We ran evGW0 on FNa2O2Y (P-3m1) and found that its computed band gap is 7.43 eV. We ran r2SCAN+U on Cl2FO3V3 (I4/m) and found that its bulk modulus is 35 GPa. We ran r2SCAN on strontium dithionate (SrS2O6) (R-3m) and found that its average volume per atom is 13.8 Å³/atom. We ran r2SCAN on BeO9P2W (P2/c) and found that its bulk modulus is 40 GPa. When CuLiSb (F-43m) is calculated with the RPA on formation and cohesion (on r2SCAN's orbitals), the RPA formation energy is -0.33 eV atom⁻¹ and the atomisation energy per atom within the random phase approximation (RPA) is 2.81 eV atom⁻¹. We ran r2SCAN on the (10-1) surface of V2CrMnSi (Cm) and found that its surface energy σ is 2.45 J/m². We ran r2SCAN+rVV10 on GeO6Sb3 (P21) and found that its average volume per atom is 15.6 Å³/atom. When B12Ni (R-3m) is calculated with Meep, on r2SCAN with the gap of HSE06, the wire-grid extinction ratio (ER) at λ = 365 nm is 16.9 dB and the WGP transmission T (λ = 365 nm) is 73 %.